| crystal | case | method | remark | result |
|---|---|---|---|---|
| amorphous InGaZnO4 generated with a cooling rate of 3 K/ps | O atom (bonded to 1 Ga and 2 Zn; 3.61 Å from the defect) at an O vacancy (charge 0; the missing O was bonded to 3 In and 1 Zn; nearest metals In at 1.4 Å, In at 2.0 Å, In at 2.7 Å, Zn at 2.7 Å and Ga at 3.1 Å) | HSE06 on r2SCAN geometries | such values missed their lab check; a learned potential made the glass; it may ionize in a larger cell | ¹⁷O QCC (C_Q) 4.99 MHz |
| amorphous oxide with a metal composition of In:Ga:Zn = 2:2:1 | O atom (bonded to 3 In; 2.62 Å from the defect) at interstitial H (charge -1; as H on metal; nearest metals In at 1.9 Å, In at 1.9 Å, Zn at 3.0 Å, Ga at 3.3 Å and In at 3.4 Å) | HSE06 on r2SCAN geometries | such values missed their lab check; a learned potential made the glass; usually not the lowest form at this charge | ¹⁷O QCC (C_Q) 5.12 MHz |
| amorphous oxide with a metal composition of In:Ga:Zn = 1:3:2 | O atom (bonded to 2 Ga and 1 Zn; 2.84 Å from the defect) at interstitial H (charge +1; as a hydroxyl; nearest metals Zn at 2.2 Å, Zn at 2.4 Å, Ga at 2.4 Å, Zn at 2.5 Å and Zn at 2.5 Å) | HSE06 on r2SCAN geometries | such values missed their lab check; a learned potential made the glass | ¹⁷O QCC (C_Q) 4.67 MHz |
| amorphous In-Ga oxide (In:Ga = 1:2) | O atom (bonded to 2 In and 2 Ga at 1.83 to 2.24 Å), defect-free, quenched sample 2 | r2SCAN | such values missed their lab check; a learned potential made the glass | ¹⁷O QCC (C_Q) -2.52 MHz; asymmetry ηQ of the quadrupole coupling tensor 0.83 |
| amorphous In-Ga-Zn oxide (In:Ga:Zn = 1:2:1) | O atom (bonded to 2 In and 2 Ga at 1.86 to 2.41 Å), defect-free, quenched sample 2 | LAK on r2SCAN geometries | such values missed their lab check; a learned potential made the glass | ¹⁷O QCC (C_Q) -1.46 MHz |
| non-crystalline In-Ga oxide of metal composition In:Ga = 3:1 | O atom (neighbours In at 2.10 Å (which has 6 O), In at 2.13 Å (5 O), In at 2.20 Å (6 O), In at 2.48 Å (6 O); 2.49 Å from the defect) at interstitial H (charge -1; as H on metal; nearest metals In at 1.8 Å, In at 2.0 Å, Ga at 2.8 Å, In at 3.0 Å and Ga at 3.7 Å) | LAK on r2SCAN geometries | such values missed their lab check; a learned potential made the glass; usually not the lowest form at this charge | ¹⁷O QCC (C_Q) 2.99 MHz; asymmetry ηQ of the quadrupole coupling tensor 0.61 |
| amorphous oxide with a metal composition of In:Ga:Zn = 3:1:2 | O atom (bonded to 2 In and 2 Zn at 1.96 to 2.22 Å), defect-free, quenched sample 4 | r2SCAN with semicore states | such values missed their lab check; a learned potential made the glass | ¹⁷O QCC (C_Q) -1.27 MHz |
| amorphous oxide with a metal composition of In:Ga:Zn = 1:1:2 | O atom (bonded to 3 In and 1 Zn at 1.94 to 2.34 Å), defect-free, quenched sample 1 | HSE06 on r2SCAN geometries | such values missed their lab check; a learned potential made the glass | ¹⁷O QCC (C_Q) -3.03 MHz |